- a free-standing (100) film of 5 cation layers cut from tetragonal (P42/nmc) Hf0.5Zr0.5O2, indexed on a 3.6 × 3.6 × 5.2 Å cell, Hf and Zr in alternate planes, bare: LDA on r²SCAN+rVV10 geometries (remark: not checked against measurements) specific surface energy (mean of both faces) 1.78 J m⁻², energy with respect to the bulk monoclinic (P21/c) phase 907.0 meV per cation, E(parent bulk) − E(monoclinic P21/c bulk) 84.5 meV per cation, magnitude of the vacuum-level offset between the two faces 0.00 eV
- unsupported 5-cation-layer ZrO2 (111) slab cleaved from the monoclinic P21/c phase, H2O adsorbed on both faces, 4 per 49 Å² on each: one-shot HSE06 on r²SCAN+rVV10 orbitals and geometries (remark: the same calculation in r2SCAN+rVV10 missed its lab check) specific surface energy (mean of both faces, relative to the crystal and free H2O at 0 K) -0.07 J m⁻², reaction energy per H2O taken up by the bare film (negative if exothermic) -1.012 eV
- unsupported 6-cation-layer HfO2 (001) slab cleaved from the monoclinic P21/c phase, HF adsorbed on both faces, 2 per 26 Å² on each: PBEsol on r²SCAN+rVV10 geometries (remark: not checked against measurements) specific surface energy (mean of both faces, relative to the crystal and free HF at 0 K) -0.69 J m⁻², E_rel w.r.t. monoclinic P21/c bulk and HF(g) at 0 K -189.9 meV per cation, reaction energy per HF taken up by the bare film (negative if exothermic) -1.968 eV
- 6-cation-layer free-standing (001) slab of C2/m θ-Al2O3, 11.8 × 2.9 × 5.6 Å cell setting, +2% equibiaxial strain, adsorbate-free: one-shot HSE06 on r²SCAN+rVV10 orbitals and geometries (remark: not checked against measurements) specific surface energy (mean of both faces, relative to the equally strained crystal) 1.65 J m⁻², energy relative to the bulk α (corundum, R-3c) phase without strain 369.2 meV per cation, energy of the equally strained crystal that it was cut from relative to the bulk α (corundum, R-3c) phase without strain 64.9 meV per cation